Compound & Theory & Remark & Static permittivity of the film's bulk crystal along the normal & Electronic permittivity of the film's bulk crystal along the normal \\
\hline
P42/nmc HfO2(101) on monolayer HfS2 & r2SCAN+rVV10 & this method missed its lab check & 66.3 & 4.78 \\